Calculated properties

The band of the bend of CH bonded to two C and Ru (mixed with the C-C stretch of CH bonded to two C and Ru; the 3rd highest in wavenumber of 4 such; 2 modes per cell) at the reacting site before the step O-H* + O-Ru(C5H5)* → (O)2Ru* + CpH (earlier: RuCp2 binds at O-H and loses Cp as CpH) on amorphous SiO$_2$ surface model (OH coverage = 4.1 nm⁻²) (simulation cell of 1.5 nm²) was studied in rev-vdW-DF2 (remark: not checked against measurements; one small patch, and a learned potential made the glass), where its infrared band strength per cell for out-of-plane polarisation equals 6.1 km/mol.